Calculated properties

Task: estimate the DD-PBE0 on HSE06 geometries result for Al on Zr's site next to Ga on Zr's site in monoclinic ZrO2 in P21/c (charge -1, spin 1/2, about C1 symmetry, nucleus: Zr with 7 O at 2.05 to 2.28 Å, 3.44 Å from the atom with the most spin) (remark: this charge is never the stable one).
Answer: quadrupole coupling eQVzz/h of ⁹¹Zr -25.9 MHz and net spin on the atom (in its Voronoi cell) -0.001 electrons